Simulation summary

m-ZrO2, point defect Cu_{Zr}, net spin 3 μB at charge +2 and 2 μB at charge +1 by HISS (remark: the same atoms are lower as another defect; the spin is unsure; the host also self-traps holes; from an extrapolated curve; such barriers missed their lab check, and real ones can be far lower) -> hole capture barrier E_b (classical, CCD, initial charge state q = +1) 0.06 eV, nonradiative hole capture barrier in the Marcus approximation, charge state +1 before capture 0.07 eV
Sn–O bond cleavage in Sn(OH)3-OSn(OH)3 (a cluster model of SnO2) by F⁻ in aqueous solution, 6 further explicit waters, etchant at 1 mol/L, a path on which the metal first binds the new group by LC-ωPBE-D3(BJ)/SMD//B3LYP-D4 (remark: this method missed its lab check; the change with temperature is unreliable; rough, as its top isn't a saddle; the metal has fewer neighbors than in many solids, so may react far more easily than its film; the metal may hold too few waters; ωB97M-V's barriers on metals are below measured ones; forms with a further bridge, which can be much lower, were left out) -> log₁₀(k_TST/s⁻¹) per bond (80 °C, [etchant] = 1 M) 6.3
interstitial H near the interface of amorphous SiO2 on monolayer MoS2, 0.4 Å into the monolayer MoS2 from interface 2, bonded to 1 O at charge +1, bonded to 1 S at charge -1, Fermi level at the VBM of monolayer MoS2, against H2 molecules by HSE06+D3(BJ) (remark: one site in one model; includes a wider rearrangement of the stack; not checked against measurements) -> ΔE_f, charge state +1 -0.53 eV
Si, Au_{Si}-Ga_{Si} pair, charge +1, spin 1/2, about Cs symmetry, nucleus: Si with 4 Si at 2.35 to 2.36 Å, 3.75 Å from the atom with the most spin, mean of 2 alike by DD-PBE0 on HSE06 geometries -> integrated spin magnetization in the atom's Voronoi volume 0.029 electrons